{"formula": "CaO4Sn3", "case": "sheet, under an in-plane biaxial strain of +3%", "xc": "r²SCAN", "remark": "doubtful", "ionisation energy [eV]": 5.3}